wurtzite-stannite Cu2S4SnZn, tantalum-for-tin substitution (Ta_Sn), 1 in 4 | DFT-LDA (remark: doubtful: the moment doesn't fit the electron count, so bands are partly filled on this k-mesh) | net spin magnetization integrated over the cell: 0.797 μ_B | largest local magnetic moment (spin contribution): 0.468 μ_B